Simulation summary

According to r²SCAN, WAlB (Cmcm) has a formation enthalpy of -0.33 eV/atom.

At the PBEsol level, TiP2S6 (Fdd2) shows a mean linear thermal expansion coefficient at room temperature (full QHA, PBEsol) of 12.7 10⁻⁶/K and a PBEsol percentage of the other modes' thermal expansion cancelled at room temperature by phonons that stiffen on expansion of 12 %.

At the r²SCAN+rVV10 level, BiCuSe2 (Pnma) shows a net spin moment of 0.00 μ_B/atom.

At the PBEsol level, SrCo2GeSi (I4mm) shows a net spin moment of 0.00 μ_B/atom.

At the PBEsol level, WOBr3 (Immm) shows a density of 5.50 g/cm3. Measurements on WOBr3 (phase not stated) find a density of 5.87 g/cm³.

At the r²SCAN level, V2B2C (R-3m) shows a net spin moment of 0.00 μ_B/atom.

According to r²SCAN, Ca2TlIn3 (P3m1) has a solar absorptance of a flat surface of 39 %, a negative of the ratio of the real to the imaginary part of the permittivity at 300 nm of 1.07, a reflectance at 300 nm of 64 % and a visible light transmittance of a film 10 nm thick of 11 %.

At the HSE06 level, Na2TlAgBr4 (P4/mmm) shows a calculated direct band gap of 2.38 eV.

According to PBEsol, RbZr3C2O2 (P3m1) has a density of 6.20 g/cm3 and a N(E_F) of 0.12 per eV per atom.

At the r²SCAN+rVV10 level, CaZrB2O6 (C2/m) shows a density of 4.05 g/cm3, an E_compound − E_competing phases of 38 meV atom⁻¹ and a cohesion energy of 6.97 eV/atom.

At the DD-r²SCANH with spin-orbit coupling level, Li2Sr2SbP (P-6m2) shows a calculated band-gap energy of 1.75 eV.

According to r²SCAN, Hf3ZrPb2C2 (P3m1) has a volume of 18.1 Å^3/atom.

According to r²SCAN, ReTeS (F-43m) has a clamped-ion dielectric permittivity ε(∞) of 15.48.

According to PBE0, LiF has a formation enthalpy of -3.07 eV/atom. When it is measured, the formation enthalpy is -616 kJ/mol (298.15 K).

According to r²SCAN, Cr2AlB2 MAB phase has an energy width of the hyperbolic regime of 0.03 eV, a C* of 7, a CIE L* of 79, a red–green coordinate a* of -1, a CIE 1976 colour parameter b* of 7 and a smallest eigenvalue of the plasma frequency tensor of 1.09 eV.

At the r²SCAN level, LuTaC2 (R-3m) shows a formation enthalpy of -0.75 eV/atom.

According to the Bethe-Salpeter equation (on r²SCAN's bands), Cs2LiInF6 (Fm-3m) (gap: HSE06) has a Bethe-Salpeter binding energy E_b of the first singlet exciton of 1.993 eV, an energy separation from S_1 to the first bright excitonic state of 207 meV, a total oscillator strength of the lowest bright exciton of 5.00 per nm³, an oscillator strength of the first bright exciton along its strongest polarization direction of 5.0 per nm³ and a singlet–triplet energy gap ΔE_ST of 425.3 meV.

At the r²SCAN+rVV10 level, La3In3SnTe7 (R3) (remark: without LO-TO splitting) shows a maximum zone-center phonon frequency (no LO-TO splitting) of 140 cm⁻¹.

According to HSE06, Sn2TeI2 (R-3m) has a calculated direct band gap of 1.24 eV.

According to r²SCAN with independent particles and HSE06's gap, where absorption reaches 1 per μm, rutile SnO2 (P42/mnm) (remark: 0.78 eV above the gap) has a photon energy at which the absorption coefficient reaches 1 μm⁻¹ of 3.62 eV.

According to r²SCAN+rVV10, YCu3O6 (R-3m) (treated as non-magnetic) has a calculated direct band gap of 0.43 eV.

At the r²SCAN+rVV10 level, LuBC (Cmcm) shows a formation enthalpy of -0.64 eV/atom.

According to r²SCAN, LiNbO3-type ZnGeO3 (R3c) has a density of 6.52 g/cm3, an E_compound − E_competing phases of 81 meV atom⁻¹ and a cohesion energy of 4.47 eV/atom.

According to r²SCAN, CrN (P63/mmc) has a density of 6.20 g/cm3, an E_compound − E_competing phases of 22 meV atom⁻¹ and a cohesion energy of 4.98 eV/atom. Experiment gives CrN (fcc, Fm-3m) a density of 6.12 g/cm³. Experiment gives CrN (rock-salt, Fm-3m) a cohesive energy of 5.15 eV per atom.